Relaxed structures from a DFT study of a free-standing (011) film of 8 cation layers cut from polar orthorhombic (Pca21) HfO2; polar axis c, with 3 × (O replaced by 2 F) on each face per 37 Å² cell

They can include metastable forms, forms that only their symmetry keeps from distorting, and reference structures, such as a clean host or a free molecule. Many lattices were held, and may come from another functional. Learned potentials proposed many of the starting structures, and made any amorphous part.

A film (12 F, 16 Hf and 26 O atoms), relaxed in r2SCAN+rVV10:
54
Lattice="5.2247 0 0 0 7.1084 0 0 0 30.4" pbc="T T F"
F 5.177 3.605 6.997
F 5.088 6.486 7.237
F 4.058 1.594 8.56
F 2.416 6.559 8.694
O 1.389 1.835 8.879
Hf 0.098 3.383 8.864
Hf 0.393 7.104 8.934
F 3.357 4.2 9.062
O 0.687 5.116 9.604
Hf 2.837 1.673 10.351
O 4.172 7.001 10.483
Hf 2.536 5.381 10.61
O 4.589 2.706 10.759
O 1.544 0.147 10.876
O 1.965 3.316 11.131
O 3.901 5.124 12.177
Hf 0.225 3.518 12.43
O 1.307 5.35 12.401
Hf 0.005 6.945 12.371
F 3.345 1.109 12.523
O 0.742 1.597 12.985
O 4.025 3.279 13.994
Hf 2.823 5.219 14.061
O 1.42 3.631 14.245
O 4.532 6.471 14.242
Hf 2.404 1.783 14.359
O 1.867 6.913 14.553
O 3.77 1.534 15.926
Hf 5.038 3.422 15.906
O 1.13 1.807 16.019
O 3.388 4.764 15.961
Hf 0.182 6.984 16.11
O 0.809 5.057 16.392
O 1.767 7.015 17.455
Hf 2.729 1.628 17.764
Hf 2.551 5.173 17.789
O 4.278 6.749 17.803
O 4.261 3.234 17.864
O 1.694 3.317 18.166
F 0.542 1.481 19.241
O 0.993 5.392 19.315
O 3.236 1.077 19.633
Hf 0.082 3.574 19.602
O 3.553 5.104 19.74
Hf 4.829 6.823 19.874
O 1.721 3.304 20.891
F 4.367 2.601 21.234
O 1.182 0.085 21.264
Hf 2.112 5.316 21.333
Hf 2.492 1.615 21.528
F 0.057 4.975 21.499
F 3.687 6.862 21.692
F 2.567 4.82 23.091
F 2.713 1.7 23.403
